{"compound": "(101)-oriented α-cristobalite SiO2 with 4.9 × 10¹⁴ surface OCH3 groups/cm²", "system": "N atom (in C6H6N; bonded to H and C, and to C of the surface; accepting an H bond from O, donating an H bond to O) of reacted aniline (split into C7H9N (with CH3 from the slab, with no bond to the surface) and H (on O)), coverage 0.61 per nm²", "method": "PBEsol ΔSCF on r2SCAN+rVV10 geometries", "remark": "its lab check passed, but had no case like this; other products may be lower", "N 1s BE (vs. E_vac of the adsorbate-free surface, one-point calibration to experiment) [eV]": 404.05}
{"compound": "ferroelectric LiTaO3", "space_group": "R3c", "system": "vanadium (V, which isn't a vacancy) on Ta's site", "method": "G0W0@r2SCAN + r2SCAN relaxation energies", "remark": "less sure for a partly filled d or f shell; the carriers may be the host's own; a charge may not be stable; the host's gap is unsure; not converged with the cell's size; not checked against measurements", "(4+/3+) defect level above the top of the valence band [eV]": 0.78, "(3+/2+) defect level above the top of the valence band [eV]": 0.85}
{"compound": "fourth intermediate in the aqueous cleavage of the Si-N bond of Si(NH2)2(OH)-NHSiH3 (a cluster model of silicon nitride) by acid hydrolysis with H3O⁺", "system": "4 further explicit waters, etchant at 1 mol/L, associative path; at this point: adduct", "method": "B3LYP-D4/C-PCM", "Si–N distance to the leaving group [Å]": 1.811}
{"compound": "GaF3(01-12) slab with one more GaF3 unit", "system": "ligand transfer F* + SiCl2(CH3)2 → Cl* + SiFCl(CH3)2, which hands Cl to the added Ga atom (originally bonded to 6 F), 2.01 nm² cell", "method": "r2SCAN+rVV10", "remark": "not checked against measurements", "adsorption energy of the unreacted molecule (negative = exothermic) [eV]": -1.09, "reaction energy from the separated reactants to the adsorbed products, before desorption [eV]": -0.37, "overall reaction energy for the lowest-energy surface structure found, separated reactants to separated products [eV]": -0.78}
{"compound": "RuAl(110) with a terrace F coverage of 1.0 nm⁻²", "system": "etch step *RuF + *F → RuF2(g) (the Ru is an adatom, and takes F from the terrace), 1.00 nm² cell", "method": "r2SCAN+rVV10", "remark": "r2SCAN+rVV10's magnetism here may be an artefact", "zero-point-energy contribution to the activation barrier [eV]": 0.00}
{"compound": "ZrB2 (zirconium diboride)", "space_group": "P6/mmm, hexagonal", "system": "substitutional Be impurity at the B site", "method": "optB86b-vdW on r2SCAN geometries", "remark": "not checked against measurements; may not be converged with the cell's size", "defect formation energy of dissolved Be, chemical potentials fixed by bulk Be and bulk B [eV]": 0.89}
{"compound": "GaN with SiO2 films on its polar faces", "system": "interstitial H (charge -1; 4.0 Å into the amorphous SiO2 from the interface at the N face (000-1) of GaN; nearest its centre are H at 0.0 Å, Ga at 1.5 Å and O at 2.6 Å) in a stack", "method": "PBEsol on HSE06 geometries", "remark": "atoms' shifts narrowly missed their lab check; one small model of the interface; atoms move off their sites", "initial-state contribution to the defect-induced Ga 2p binding-energy shift of an atom 1.5 Å from the defect's center [eV]": -1.08, "defect-induced ΔEB(O 1s) (initial state, one atom 3.0 Å from the defect center, lower of 2 distinct values there) [eV]": -0.84}
{"compound": "an O vacancy near the interface of monoclinic ZrO2(001) on amorphous SiO2", "system": "5.9 Å into the monoclinic ZrO2 from interface 2, at a site bonded to 3 Zr", "method": "TASK", "remark": "one site in one model; the same calculation in HSE06 missed its lab check", "trap level Et(+2/+1) above EV of monoclinic ZrO2 [eV]": 3.44, "trap level Et(+1/0) above EV of monoclinic ZrO2 [eV]": 3.86, "trap level Et(0/-1) above EV of monoclinic ZrO2 [eV]": 4.71, "trap level Et(-1/-2) above EV of monoclinic ZrO2 [eV]": 4.87}
{"compound": "Ga_Hf point defect close to the interface of amorphous HfO2 on amorphous InGaZnO4", "system": "2.0 Å into the amorphous HfO2 from interface 2, at a site bonded to 6 O", "method": "TASK", "remark": "one site in one model; involves a charge at which the stack's own anions bond to each other; not converged with the cell's size; the same calculation in HSE06 missed its lab check", "effective electron correlation energy, U_eff, of the defect in charge state 0 [eV]": -0.76}
{"compound": "wurtzite GaN", "space_group": "P63mc", "system": "Mn on Ga's site next to interstitial Be, charge +2, spin 2, about Cs symmetry, nucleus: N with 1 Mn at 1.93 Å and 3 Ga at 1.97 to 1.98 Å, 1.93 Å from the atom with the most spin", "method": "DD-PBE0 on HSE06 geometries", "¹⁴N isotropic hyperfine coupling constant [MHz]": -3.05, "¹⁴N dipolar HFCC A_dip (A∥ = A_iso + 2A_dip) [MHz]": -1.65, "¹⁴N nuclear quadrupole coupling constant [MHz]": 1.07, "∫(ρ↑ − ρ↓) dV over the atom's Voronoi cell [electrons]": -0.071}
{"compound": "antipolar orthorhombic (Pbca) ZrO2 with Ge on 3.12% of the cation sites and Ce on 3.12% of the cation sites", "system": "stress-free, one quasi-random Zr30GeCeO64 cell", "method": "HSE06 on r2SCAN+rVV10 geometries", "remark": "not checked against measurements", "relative energy (polar Pca2_1 phase = 0) [meV per formula unit]": 14.1}
{"compound": "surface reaction SiI2_ads → SiI_ads + I_ads on Ti5Si3(0001), Si/Ti termination", "method": "RPBE//rev-vdW-DF2", "remark": "not checked against measurements; the program warned about an electronic state", "energy change of the surface reaction, each species adsorbed on its own [eV]": -0.81}
{"compound": "ordered Hf0.5Zr0.5O2", "space_group": "Pc, monoclinic", "system": "substitutional Rh impurity at the Hf site, polar orthorhombic phase, Hf and Zr in alternate (001) planes, charge 0, spin 1/2, about C1 symmetry, nucleus: O with 1 Rh at 1.94 Å and 2 Zr at 2.06 to 2.21 Å, 1.94 Å from the atom with the most spin", "method": "r2SCAN on HSE06 geometries", "remark": "in a test radical the isotropic part was over 25% off the all-electron value", "isotropic hyperfine parameter a for ¹⁷O [MHz]": -17.8, "A_dip(¹⁷O) (A∥ = A_iso + 2A_dip) [MHz]": -14.2}
{"compound": "germanium interstitial in amorphous Ni60Nb40", "system": "relaxed from the largest voids, mean over sites", "method": "RPBE on r2SCAN geometries", "remark": "the same calculation in r2SCAN missed its lab check; a learned potential made the glass; single hops understate the barrier to diffusion", "energy barrier of the most facile single hop [eV]": 1.16}
{"compound": "CH2 adsorbed on Mo(110) precovered with 10.7 F per nm²", "system": "1.12 nm² cell", "method": "optB88-vdW//rev-vdW-DF2", "remark": "the same calculation in rev-vdW-DF2 missed its lab check on clean surfaces; the layer rearranges into a higher form than its reference, and a lower one may exist; the layer has a lower arrangement that the search missed", "formation energy ΔEf with respect to gaseous CH4 and H2 [eV]": 0.52, "ΔE_ads relative to the clean surface (positive = weaker adsorption) [eV]": 0.22}
{"compound": "Ta2C (tantalum hemicarbide)", "space_group": "P-3m1, trigonal", "system": "Be diffusion via vacancies, on Ta's site, paired with a vacancy of Ta", "method": "RPBE on r2SCAN geometries", "remark": "not checked against measurements", "solute–vacancy binding enthalpy at 0 K (positive when the pair is bound) [eV]": 1.01}